DFT results

formula; space group; theory; density of states within about 0.2 eV of the Fermi energy [states/eV per atom]
Ti2TaMo2; No. 166; DFT (LDA); 1.174
Zr4NiRu; No. 97; DFT-HSE06; 0.863